Calculated properties

r2SCAN run on spinel CuZr2S4 finished: G = 33 GPa, E = 89 GPa
r2SCAN+U run on SmVO3 [Pnma] finished: heat of formation = -3.26 eV/atom
r2SCAN run on barium magnesium niobium oxide Ba3MgNb32O56 [Pm, #6] finished: volume = 12.5 Å3/atom
r2SCAN run on La2AsN [P21/m, #11], elements: metals (remark: another defect is cheaper) finished: lowest antisite pair formation energy = 4.76 eV
HSEsol run on lithium niobium selenide Li3NbSe4 [Pna21, #33] finished: heat of formation = -1.10 eV/atom
r2SCAN run on zirconium niobium silicide Zr4NbSi4 [Pnma, #62] finished: compression modulus = 150 GPa
r2SCAN run on CsSr3Cu11AuO16 [C2/m, #12], (110) surface plane (remark: may be polar) finished: surface energy γ = 0.62 J m⁻²
B3LYP run on Cu15CdZnB15S32 [P1, #1] finished: theoretical density = 3.93 g/cc, E_compound − E_competing phases = 92 meV per atom
r2SCAN run on Zr3GeO [Cmcm, #63] finished: total magnetic moment per atom = 0.00 Bohr magnetons per atom
r2SCAN run on PdGe23N32 [R-3m, #166], (01-12) surface plane finished: surface energy γ = 2.29 J m⁻²
r2SCAN run on Ba6La3Cu6Ta3O25 [Pmm2] finished: theoretical density = 7.42 g/cc, E_compound − E_competing phases = 11 meV per atom, cohesive energy of the solid = 5.90 eV/atom, DOS at the Fermi level = 0.06 per eV per atom
r2SCAN run on CsSc3Ta2W2O16 [P2/c] finished: theoretical lowest direct bandgap = 3.82 eV, theoretical Eg (with SOC) = 3.78 eV
r2SCAN+rVV10 run on potassium tin antimonide KSn2Sb2 [C2/m, #12] finished: G = 18 GPa, E = 45 GPa
r2SCAN+D4 run on NbTeCl [C2/m, #12] finished: energy per unit area required to peel a layer from the bulk = 14.4 meV Å⁻²
r2SCAN+rVV10, averaged at 300 K run on GaAsO4 (gallium orthoarsenate) [C2221, #20] finished: avg. mh* = 4.84 mₑ
r2SCAN run on molybdenum cobalt boride MoCoB4 [Pmma, #51] finished: theoretical density = 6.37 g/cc, E_compound − E_competing phases = 148 meV per atom, cohesive energy of the solid = 6.03 eV/atom, DOS at the Fermi level = 0.22 per eV per atom
r2SCAN run on Ba3NF3 [P21/m, #11], (40-1) surface plane (remark: perhaps lowered by a distortion) finished: surface energy γ = 0.27 J m⁻²
HSE06 run on Y3Ta7O22 [P321] finished: theoretical lowest direct bandgap = 4.47 eV, theoretical density = 7.49 g/cc, E_compound − E_competing phases = 14 meV per atom
HSE06 run on manganese tin oxide MnSn2O5 [Cc, #9] finished: total magnetic moment per atom = 0.00 Bohr magnetons per atom
r2SCAN+rVV10 run on bismuth gallium sulfide BiGaS3 [Pm, #6] finished: volume = 23.7 Å3/atom
r2SCAN run on ordered CuSe0.5S0.5 [P-4m2, #115], (103) surface plane finished: surface energy γ = 0.50 J m⁻²
r2SCAN+U+rVV10 run on Mn3O2(TeO3)2 [C2, #5] finished: E_compound − E_competing phases = 46 meV per atom
r2SCAN run on nickel gold nitride Ni3AuN [Pm-3m, #221] finished: largest atomic magnetic moment = 0.26 μB, spontaneous magnetization = 0.18 T, magnitude of the spin polarization at the Fermi level = 43 %, lowest energy among non-FM spin configurations, referenced to FM = 6 meV per magnetic atom
HSE06 run on CuGa3As2Se2 [P-4m2, #115] finished: theoretical band gap = 0.97 eV